Calculated properties

Q: What does DFT-PBEsol give for Co4NiSi10 (C2/m, No. 12)?
A: The average DOS within approximately ±0.4 eV of the Fermi level is 0.289 states/eV per atom.